Calculated properties

Crystal	Space group	System	Theory	Remark	Vacuum work function [eV]
YSc2N3	Pmmn, No. 59	(100) surface plane, 8.1 Å thin film	BEEF-vdW	-	3.2
CeRh2B2C	I4/mmm, No. 139	(100) surface plane, 7.6 Å thin film	DFT-PBEsol	-	4.2
Co4PdAl5	P4/mmm, No. 123	(101) surface plane, 11.0 Å thin film	DFT-PBEsol	-	4.2
IrRh3	-	(111) film, about 11 Å thick, with Pt for the outermost Ir	DFT-PBEsol	-	5.4
SnZnS2	P63mc, No. 186	two-dimensional crystal, 4-layer slab	rVV10	doubtful	3.5
Au2Al	-	(110) film, about 8 Å thick	HSEsol	doubtful	4.7
TaRu	-	(010) thin film, ≈10-Å-thick layer	WC	-	4.3
Y5RuCu4	-	(110) film, about 7 Å thick, with Au for the outermost Cu	DFT (LDA)	-	3.1
Ta2Mo3	P4/mmm	(110) surface, 6.7 Å film	r2SCAN+SOC	-	4.7
In2SbSe	P4/mmm, No. 123	(110) surface plane, 8.9 Å thin film	DFT-r2SCAN	doubtful	4.3
CaMgGa2	Fm-3m, No. 225	(110) surface plane, 4.9 Å thin film	DFT (LDA)	doubtful	2.8
Ag5Sn	Cmmm, No. 65	(100) surface plane, 6.3 Å thin film	EV93	-	3.6
HfPdCuGa	F-43m, No. 216	(110) surface plane, 4.4 Å thin film	DFT-PBEsol	-	4.3
Au5Cu	-	(010) thin film, thickness ≈ 8 Å, indexed as {11-20} in the underlying hexagonal cell	DFT-r2SCAN	-	5.0
Ca4PdIn	C2/c, No. 15	(001) surface plane, 11.2 Å thin film	DFT-HSE06	-	2.9
NbW	Cmmm, No. 65	(010) surface plane, 4.5 Å thin film	DFT-r2SCAN	-	4.6
Ni2MnGa	I4/mmm, No. 139	(100) surface plane, 7.5 Å thin film	DFT-PBEsol	-	4.6
La3AgAl3Ge2	P-62m	(10-10) surface, 6.3 Å film	DFT-PBEsol	-	2.6
Ag3Te2	P-421m, No. 113	(101) surface plane, 8.3 Å thin film	HSE03	-	5.5
Ti5FeN6	C2/m, No. 12	(010) surface plane, 4.5 Å thin film	DFT-r2SCAN	not the ground state	3.4
RuIr2Co2	-	(0001) thin film, ~10 Å thick, indexed on the ordered crystal's axes, outermost Ir replaced by Cu	DFT-PBEsol	-	4.6
BaMgGa3	I-4m2, No. 119	(100) surface plane, 11.3 Å thin film	DFT-HSE06	-	3.5
Ni4Au2Sn7	C2/m, No. 12	(100) surface plane, 13.2 Å thin film	optPBE-vdW	-	4.6
BaRhCu2	R-3m, No. 166	(11-20) surface plane, 4.3 Å thin film	DFT-PBEsol	-	3.7
Hf2ZnIn	-	(110) thin film, about 8 Å thick, with aluminum in place of the outermost indium	DFT-PBEsol	-	3.9
VIrCuGa	-	(110) thin film, ≈10-Å-thick layer	BLYP	-	4.2
Ru2CuAl3	Pmma, No. 51	(001) surface plane, 12.6 Å thin film	MS1	-	4.8
MgSnP	-	(10-11) thin film, approximately 8 Å thick, indexed in the unit cell of the ordered structure	HSEsol	-	4.3
PdGeSe4	-	neutral vacant Pd site in a sheet, 36-site supercell	DFT-HSE06	-	6.1
V4C3	R-3m	(11-20) surface, 4.3 Å film	DFT-r2SCAN	-	3.9
Au5In2	C2/c, No. 15	(110) surface plane, 9.6 Å thin film	DFT-r2SCAN	doubtful: the cells may differ in a second way, such as a distortion that only some of them made, so their differences needn't come from the stated change	4.6
Rb3O4F	I4/mmm	(100) surface, 6.1 Å film	DFT-r2SCAN	-	3.8